NiTeS, neutral S vacancy in a sheet, 36-atom cell / r²SCAN (remark: doubtful) / work function φ 4.46 eV
monoclinic O7ScTi2Y (C2, no. 5), O-site N (NO) (site 3 of 4), 4.76% N doping / HSE06 / calculated E_gap (HOMO-LUMO) 2.223 eV / total magnetization of the cell 1 μB / highest spin magnetic moment among all atomic sites 0.568 μB
In2S3 (P21/m), (010) surface, 13.6 Å film / r²SCAN (remark: doubtful: it includes the strain energy of another functional's geometry) / specific surface energy 0.42 J/m2
monoclinic B5In2N7 (Cm, no. 8), In-site Cd (CdIn) (site 2 of 2), 16.7% Cd doping / r²SCAN (remark: doubtful: the cells may differ in a second way, such as a distortion that only some of them made, so their differences needn't come from the stated change) / calculated max. energy gap near EF 0.923 eV
(100) tetragonal Au2GaLa2 surface (P4/mbm, no. 127), 7.9 Å thick / HSE06 / work function φ 3.12 eV
Ca6Mg5Al (Immm), (001) surface, 8.2 Å film / PET-MAD-S 1.6 (machine-learned potential) / specific surface energy 0.62 J/m2
Mg2MnAu9 (P4/mmm), neutral Au vacancy (site 2 of 4), 24-atom cell / HISS / mean density of states in a window of roughly ±0.4 eV centred on EF 0.225 states/eV per atom / spin polarization P close to the Fermi level -4.68 % / total magnetization of the cell 9.747 μB / highest spin magnetic moment among all atomic sites 4.702 μB
triclinic AsAuSi (P1, no. 1), Si-site Sn (SnSi) (site 2 of 2), on 1 of 12 sublattice sites / r²SCAN / substitution energy E_sub 0.38 eV
tetragonal Au4Ga3La2Sb (P-4m2, no. 115) / BLYP / mean density of states in a window of roughly ±0.4 eV centred on EF 0.504 states/eV per atom
tetragonal BiPd14Zr (P4/mmm, no. 123) / r2SCAN+SOC / mean density of states in a window of roughly ±0.4 eV centred on EF 0.934 states/eV per atom
Heusler Rh2CuSn (Fm-3m), (110) surface, 6.5 Å film / r2SCAN+SOC (remark: doubtful: it includes the strain energy of another functional's geometry) / specific surface energy 1.70 J/m2
EuNiSi2 (Cmcm), (001) surface, 8.0 Å film / HSE06 (remark: not the ground state) / magnetization M 1.79 μB per atom
tetragonal CoIr8 (I4/mmm, no. 139) / PBEsol / mean density of states in a window of roughly ±0.2 eV centred on EF 0.999 states/eV per atom / Hill shear modulus 229.5 GPa / VRH-averaged elastic modulus E 571.9 GPa / second-order elastic constant C11 705.8 GPa / second-order elastic constant C12 167.5 GPa / second-order elastic constant C13 253.0 GPa
(110) tetragonal Al3Ni2Pd surface (P4/mmm, no. 123), 10.3 Å thick / HSE03 / work function φ 4.86 eV
monoclinic ordered ZnS0.375Te0.625 (Pm, no. 6), Zn-site Al (AlZn) (site 6 of 8), on 1 of 16 sublattice sites / LDA / substitution energy E_sub 0.66 eV
Ca2SnO4 (Pbam), Na substituting for Ca, 1 in 8 / MS1 / total magnetization of the cell 0.999 μB / highest spin magnetic moment among all atomic sites 0.165 μB
(110) tetragonal In4PdY5 surface (P4/mmm, no. 123), 7.4 Å thick / r²SCAN / specific surface energy 0.98 J/m2
In4HgSeTe2 (P2/m) / r2SCAN+SOC / mean density of states in a window of roughly ±0.4 eV centred on EF 0.355 states/eV per atom
chalcopyrite CdGeP2 (I-42d, no. 122), Ge-site Sn (SnGe), on 1 of 8 sublattice sites / PBEsol+D3(BJ) / calculated max. energy gap near EF 0.752 eV / calculated E_gap (HOMO-LUMO) 0.752 eV; vs measured: CdGeP2 (chalcopyrite, I-42d): band gap = 1.72 eV (300 K, direct, undoped)
Sb2Sc3Te, film with its surfaces parallel to the (010) planes, t_film ≈ 12 Å, surface ∥ parent {110}_cubic / HSE06 (remark: doubtful) / work function φ 3.96 eV
monoclinic BiS4Tl2Y (P2/m, no. 10), Bi-site Pb (PbBi), on 1 of 4 sublattice sites / r²SCAN / substitution energy E_sub 0.45 eV
monoclinic Hf3N6Sc2Y (C2/m, no. 12) / r2SCAN+SOC / mean density of states in a window of roughly ±0.4 eV centred on EF 0.208 states/eV per atom
trigonal H6Na2O6Pt (P-3, no. 147), ultrathin sheet, 2L / HSE06+D3 / calculated band gap Eg 4.82 eV
monoclinic HfSbSe4 (C2/m, no. 12), neutral Hf monovacancy (VHf), relative to the pure elements, supercell of 36 atoms / HSE06+D3(BJ) (remark: doubtful: it includes the strain energy of another functional's geometry) / ΔEf 8.18 eV
ilmenite NiO3Ti, Ti-site Mn (MnTi), 12.5% Mn doping / r²SCAN (remark: not the ground state) / total magnetization of the cell 19 μB / highest spin magnetic moment among all atomic sites 2.716 μB
(100) tetragonal Al4Fe3 surface (I4/mmm, no. 139), 4.5 Å thick / HSE06 (remark: doubtful: the cells may be in different spin or electronic states, so their differences needn't come from the stated change) / work function φ 4.00 eV
trigonal ordered GaTe0.5S0.5 (P-3m1, no. 164), ultrathin sheet, 4L / r2SCAN+D3(BJ) / cleaving energy 0.26 J/m2
W, substitutional Re atom (ReW), on 1 of 32 sublattice sites / revTPSS / mean density of states in a window of roughly ±0.4 eV centred on EF 0.548 states/eV per atom
LaSc2Y2, film with its surfaces parallel to the (101) planes, about 12 Å thick, orientation given in the ordered crystal's axes, with zirconium in place of the outermost scandium / r²SCAN / mean density of states in a window of roughly ±0.2 eV centred on EF 1.471 states/eV per atom
tetragonal C4Hf4Nb (I4/m, no. 87), Nb-site vanadium, on 1 of 4 sublattice sites / r2SCAN+rVV10 / substitution energy E_sub 0.45 eV
orthorhombic CuRuSn4 (Fmmm, no. 69), Sn-site Pb (PbSn), on 1 of 16 sublattice sites / PBEsol / mean density of states in a window of roughly ±0.4 eV centred on EF 0.389 states/eV per atom
tetragonal NiRh (I4_1/amd, no. 141) / PBEsol / mean atomic volume 12.0 Å³ per atom